Simulation summary

hexagonal perovskite Ba$_5$Nb$_4$O$_{15}$, temperature: 300 by Boltzmann equation in the hybrid HSE06 => HSE06-BTE ⟨κ$_l$⟩ at 300 K 2.09 W/mK, κ$_L$ along the lowest-κ direction at 300 K (HSE06, BTE) 1.58 W/mK, κ$_L$ anisotropy (max/min) at 300 K from the HSE06 phonon BTE 1.49, average phonon broadening relative to mode frequency at 300 K from the BTE with the HSE06 hybrid functional 3.29 %, relative weight of the Wigner coherence term in κ$_{lat}$ at 300 K (BTE with the HSE06 hybrid functional) 25.84 %
TiV2O4 (Imma), temperature: 300, grain: 50 by Boltzmann equation in the hybrid HSE06 (remark: without scattering by spins) => HSE06-BTE ⟨κ$_l$⟩ at 300 K 13.00 W/mK, κ$_L$ along the lowest-κ direction at 300 K (HSE06, BTE) 8.40 W/mK, κ$_L$ anisotropy (max/min) at 300 K from the HSE06 phonon BTE 2.46, κ$_l$,avg (HSE06, T = 300 K, grain size 50 nm) 7.2 W/mK